DFT results

compound  symmetry  case  theory  vertical relaxation of surface calcium (negative towards the centre of the slab) [angstrom]
(101) tetragonal CaRh₂Sn₂ surface  P4/nmm  a half-occupied layer of Ca termination above RhSn  r2SCAN  -0.52